{"compound": "amorphous In-Zn mixed oxide with a molar In-to-Zn ratio of 1:2", "system": "O atom (bonded to 2 In and 2 Zn at 1.90 to 2.43 Å), defect-free quenched configuration #3", "method": "r²SCAN", "remark": "such values missed their lab check; a learned potential made the glass", "nuclear quadrupole coupling constant C_Q of ¹⁷O [MHz]": -1.48, "ηQ": 0.58}
{"compound": "amorphous Ga-Zn oxide (Ga:Zn = 1:2)", "system": "O atom (bonded to 4 Zn at 1.91 to 2.08 Å), defect-free, quenched sample 4", "method": "r²SCAN", "remark": "such values missed their lab check; a learned potential made the glass", "nuclear quadrupole coupling constant C_Q of ¹⁷O [MHz]": -2.41, "ηQ": 0.30}
{"compound": "non-crystalline In–Ga–Zn oxide with [In]:[Ga]:[Zn] = 1:3:6", "system": "O atom (bonded to 4 Zn at 1.87 to 2.03 Å), defect-free quenched configuration #5", "method": "r²SCAN", "remark": "such values missed their lab check; a learned potential made the glass", "nuclear quadrupole coupling constant C_Q of ¹⁷O [MHz]": -2.36, "ηQ": 0.22}
{"compound": "amorphous In-Zn mixed oxide with a molar In-to-Zn ratio of 1:1", "system": "O atom (bonded to 1 In and 2 Zn; 3.43 Å from the defect) at an O vacancy (charge +2; the missing O was bonded to 1 In and 3 Zn; nearest metals In at 1.9 Å, Zn at 2.2 Å, Zn at 2.6 Å, Zn at 3.0 Å and Zn at 3.3 Å)", "method": "r²SCAN", "remark": "such values missed their lab check; a learned potential made the glass; includes a lasting rearrangement of the glass", "nuclear quadrupole coupling constant C_Q of ¹⁷O [MHz]": 3.79, "ηQ": 0.58}
{"compound": "amorphous In-Ga oxide (In:Ga = 2:1)", "system": "O atom (bonded to 4 In; 2.83 Å from the defect) at an O vacancy (charge 0; the missing O was bonded to 2 In and 2 Ga; nearest metals Ga at 1.6 Å, Ga at 1.7 Å, In at 2.6 Å, In at 2.8 Å and Ga at 3.4 Å)", "method": "LAK on r2SCAN geometries", "remark": "such values missed their lab check; a learned potential made the glass; includes a lasting rearrangement of the glass", "nuclear quadrupole coupling constant C_Q of ¹⁷O [MHz]": 3.21}
{"compound": "non-crystalline In–Ga–Zn oxide with [In]:[Ga]:[Zn] = 2:1:3", "system": "O atom (bonded to 2 In and 1 Zn; 3.77 Å from the defect) at two interstitial H from a split H2 (charge 0; as one H on metal and a hydroxyl; the metals nearest to either H are Zn at 1.7 Å, Zn at 1.8 Å, Zn at 2.2 Å, In at 2.6 Å and In at 2.8 Å)", "method": "LAK on r2SCAN geometries", "remark": "such values missed their lab check; a learned potential made the glass; the sign means little, as η is near 1", "nuclear quadrupole coupling constant C_Q of ¹⁷O [MHz]": 4.18}
{"compound": "amorphous In-Zn mixed oxide with a molar In-to-Zn ratio of 5:1", "system": "O atom (bonded to 2 In and 2 Zn; 3.02 Å from the defect) at interstitial H (charge +1; as a hydroxyl; nearest metals Zn at 2.5 Å, Zn at 2.5 Å, In at 2.7 Å, In at 2.7 Å and In at 2.8 Å)", "method": "HSE06 on r2SCAN geometries", "remark": "such values missed their lab check; a learned potential made the glass; the sign means little, as η is near 1", "nuclear quadrupole coupling constant C_Q of ¹⁷O [MHz]": -2.10}
{"compound": "amorphous Ga2O3", "system": "O atom (bonded to 3 Ga; 3.37 Å from the defect) at an O vacancy (charge 0; the missing O was bonded to 3 Ga; nearest metals Ga at 1.4 Å, Ga at 1.7 Å, Ga at 2.3 Å, Ga at 3.3 Å and Ga at 3.4 Å)", "method": "LAK on r2SCAN geometries", "remark": "such values missed their lab check; a learned potential made the glass; includes a lasting rearrangement of the glass", "nuclear quadrupole coupling constant C_Q of ¹⁷O [MHz]": 5.29}
{"compound": "non-crystalline In–Ga–Zn oxide with [In]:[Ga]:[Zn] = 3:1:1", "system": "O atom (bonded to 2 In and 1 Ga; 3.28 Å from the defect) at an O vacancy with one H 4.0 Å away (charge -1; as H on metal; the missing O was bonded to 2 In and 2 Zn; the metals nearest to the vacant site are Ga at 1.6 Å, In at 1.6 Å, Zn at 2.1 Å, Ga at 3.2 Å and Zn at 3.4 Å)", "method": "LAK on r2SCAN geometries", "remark": "such values missed their lab check; a learned potential made the glass; it may ionize in a larger cell; metals trap two of the electrons, and in HSE06 such forms are almost never as stable as charge +1", "nuclear quadrupole coupling constant C_Q of ¹⁷O [MHz]": 2.07}
{"compound": "amorphous Ga-Zn oxide (Ga:Zn = 1:1)", "system": "O atom (bonded to 1 Ga and 2 Zn; 3.13 Å from the defect) at an O vacancy holding one H (charge +1; as H on metal; the missing O was bonded to 1 Ga and 3 Zn; nearest metals Zn at 2.0 Å, Zn at 2.0 Å, Ga at 2.1 Å, Zn at 2.1 Å and Ga at 3.2 Å)", "method": "r²SCAN", "remark": "such values missed their lab check; a learned potential made the glass", "nuclear quadrupole coupling constant C_Q of ¹⁷O [MHz]": 4.51, "ηQ": 0.71}
{"compound": "amorphous Ga-Zn mixed oxide with a molar Ga-to-Zn ratio of 5:1", "system": "O atom (bonded to 3 Ga and 1 Zn; 3.72 Å from the defect) at an O vacancy (charge +2; the missing O was bonded to 3 Ga; nearest metals Ga at 1.7 Å, Ga at 2.4 Å, Ga at 2.7 Å, Ga at 2.9 Å and Ga at 3.2 Å)", "method": "LAK on r2SCAN geometries", "remark": "such values missed their lab check; a learned potential made the glass", "nuclear quadrupole coupling constant C_Q of ¹⁷O [MHz]": 2.56}
{"compound": "non-crystalline In–Ga–Zn oxide with [In]:[Ga]:[Zn] = 5:1:6", "system": "O atom (bonded to 3 In and 1 Zn; 3.67 Å from the defect) at interstitial H (charge -1; as a hydroxyl; nearest metals Zn at 2.6 Å, In at 2.7 Å, Ga at 2.8 Å, Zn at 2.8 Å and In at 2.8 Å)", "method": "r²SCAN", "remark": "such values missed their lab check; a learned potential made the glass; it may ionize in a larger cell; metals trap two of the electrons, and in HSE06 such forms are almost never as stable as charge +1", "nuclear quadrupole coupling constant C_Q of ¹⁷O [MHz]": 2.82, "ηQ": 0.68}